First-principles data

Crystal  Case  Theory  Remark  Result
clean (110) surface of tungsten  TaCl5 adsorbed on a full inhibitor layer of butanethiol (bound by BuSH → C4H9* + S* + ½ H2; 2.7 per nm²), less one molecule per cell,, slab cell with a surface area of 1.48 nm²  transition-state theory on r2SCAN+rVV10  not checked against measurements; with estimated vibrations  Arrhenius activation energy of molecular desorption (400 °C) 3.27 eV; log10 of the prefactor of molecular desorption in s⁻¹ (400 °C) 17.8; log10 of the rate constant of molecular desorption in s⁻¹ (250 °C) -13.7; log10 of the rate constant of molecular desorption in s⁻¹ (400 °C) -6.6; log10 of the rate constant of molecular desorption in s⁻¹ (550 °C) -2.2
amorphous HfO2 with 6.7 OH per nm²  phenylphosphonic acid adsorbed, 1.19 nm² cell  transition-state theory on rev-vdW-DF2//r2SCAN+rVV10  not checked against measurements; one patch of a glass that a learned potential made  Arrhenius activation energy of molecular desorption (250 °C) 1.82 eV; log10 of the rate constant of molecular desorption in s⁻¹ (150 °C) -1.6; log10 of the rate constant of molecular desorption in s⁻¹ (250 °C) 2.6; log10 of the rate constant of molecular desorption in s⁻¹ (350 °C) 5.4; log10 of the rate constant of molecular desorption in s⁻¹ (450 °C) 7.4
clean (110) surface of molybdenum  MoOCl4 adsorbed on a full inhibitor layer of (dimethylamino)trimethylsilane (bound by SiMe3(NMe2) → SiC5H14N* + ½ H2; 2.0 per nm²), slab cell with a surface area of 1.54 nm²  transition-state theory on r2SCAN+rVV10  not checked against measurements; the inhibitors move aside, over an unknown barrier; with estimated vibrations  Arrhenius activation energy of molecular desorption (400 °C) 3.32 eV; log10 of the prefactor of molecular desorption in s⁻¹ (400 °C) 17.6; log10 of the rate constant of molecular desorption in s⁻¹ (250 °C) -14.4; log10 of the rate constant of molecular desorption in s⁻¹ (400 °C) -7.3; log10 of the rate constant of molecular desorption in s⁻¹ (550 °C) -2.8
amorphous Si3N4 with 4.3 NH2 and 4.3 NH per nm²  MoCl5 adsorbed on a full inhibitor layer of acetic acid (bound by AcOH + NH2* → C2H3O2* + NH3; 4.3 per nm²), less one molecule per cell,, 1.16 nm² cell  transition-state theory on rev-vdW-DF2//r2SCAN+rVV10  not checked against measurements; one patch of a glass that a learned potential made; the slab has a lower form; with estimated vibrations  Arrhenius activation energy of molecular desorption (400 °C) 1.09 eV; log10 of the rate constant of molecular desorption in s⁻¹ (250 °C) 8.5; log10 of the rate constant of molecular desorption in s⁻¹ (400 °C) 10.9; log10 of the rate constant of molecular desorption in s⁻¹ (550 °C) 12.4
methylated a-SiO2 representing SiOCH, with surface densities of 2.8 nm⁻² for Si-CH3 and 1.4 nm⁻² for OH  tris(acetylacetonato)ruthenium adsorbed on a full inhibitor layer of bis(dimethylamino)dimethylsilane (bound by SiMe2(NMe2)2 + H* → SiC4H12N* + C2H7N; 0.7 per nm²), slab cell with a surface area of 1.45 nm²  transition-state theory on optB88-vdW//r2SCAN+rVV10  not checked against measurements; crowded by its periodic images; one patch of a glass that a learned potential made; the slab may have a lower form; with estimated vibrations  Arrhenius activation energy of molecular desorption (250 °C) 1.32 eV; log10 of the rate constant of molecular desorption in s⁻¹ (150 °C) 3.6; log10 of the rate constant of molecular desorption in s⁻¹ (250 °C) 6.6; log10 of the rate constant of molecular desorption in s⁻¹ (350 °C) 8.6
bare Cu(111)  bis(hexafluoroacetylacetonato)copper adsorbed, 1.48 nm² cell  transition-state theory on optB88-vdW//r2SCAN+rVV10  not checked against measurements; a lower, reacted state exists; the adsorbed molecule has a nearly broken bond  Arrhenius activation energy of molecular desorption (250 °C) 1.75 eV; log10 of the rate constant of molecular desorption in s⁻¹ (150 °C) -4.3; log10 of the rate constant of molecular desorption in s⁻¹ (250 °C) -0.3; log10 of the rate constant of molecular desorption in s⁻¹ (350 °C) 2.4; log10 of the rate constant of molecular desorption in s⁻¹ (450 °C) 4.3
clean (0001) surface of ruthenium  (1,3-cyclohexadiene)(p-cymene)ruthenium adsorbed on a full inhibitor layer of bis(dimethylamino)dimethylsilane (bound by SiMe2(NMe2)2 → SiC6H17N2* + ½ H2; 1.9 per nm²), slab cell with a surface area of 1.57 nm²  transition-state theory on optB88-vdW//r2SCAN+rVV10  not checked against measurements; with estimated vibrations  Arrhenius activation energy of molecular desorption (250 °C) 0.85 eV; log10 of the rate constant of molecular desorption in s⁻¹ (150 °C) 8.8; log10 of the rate constant of molecular desorption in s⁻¹ (250 °C) 10.8; log10 of the rate constant of molecular desorption in s⁻¹ (350 °C) 12.1
amorphous Al2O3 with 7.2 OH per 100 Å² of surface  hexafluoroacetylacetone (enol) adsorbed, slab cell with a surface area of 1.11 nm²  transition-state theory on r2SCAN+rVV10  not checked against measurements; one patch of a glass that a learned potential made; the slab has a lower form  Arrhenius activation energy of molecular desorption (250 °C) 1.33 eV; log10 of the prefactor of molecular desorption in s⁻¹ (250 °C) 19.0; log10 of the rate constant of molecular desorption in s⁻¹ (150 °C) 3.2; log10 of the rate constant of molecular desorption in s⁻¹ (250 °C) 6.3; log10 of the rate constant of molecular desorption in s⁻¹ (350 °C) 8.3; log10 of the rate constant of molecular desorption in s⁻¹ (450 °C) 9.7